- beta′-NbRu: r2SCAN L* 80, CIELAB a* -2, b* -4, C*ab 4
- RhPd6Pt12 (space group R-3): r2SCAN atomic volume 15.1 A^3/atom